Calculated properties

compound  space group  system  theory  remark  result
GaAl2N3  P31m  (10-10) surface, 9.4 Å film  DFT-PBEsol  -  surface energy σ 2.16 J/m^2
tristrontium diarsenide  #71  -  sX-LDA  -  average electron effective mass 0.17 mₑ
ScAu  Pm-3m  (110) surface, 19.0 Å film  r2SCAN+SOC  -  workfunction 3.69 eV
B2 C1 Ca1 Pt2  #139  Pt_i^0 defect, 30-atom cell, μ_i = μ_i(pure element)  r2SCAN+SOC  doubtful: it includes the strain energy of another functional's geometry  formation enthalpy 3.19 eV
In4AlAs3Sb2  R3m  -  vdW-DF3-opt2  -  density of states N(E) averaged over approximately E_F ± 0.4 eV 0.064 states/eV per atom
C8 Mo1 Nb1 Zr6  #12  P_C defect (site 2 of 4), 1 out of 24  DFT (r2SCAN)  -  length of lattice vector a 5.711 angstrom; cell length b 3.299 angstrom; mean distance between the dopant and its 6 nearest neighbours 2.494 angstrom
Ba3 Cl2 Si1  #71  -  mBEEF  doubtful: it includes the strain energy of another functional's geometry  formation energy per atom -1.69 eV/atom
N3 Sc2 Y1  #11  (100) face, 5.6 Å slab  mTASK  -  ionisation energy 1.98 eV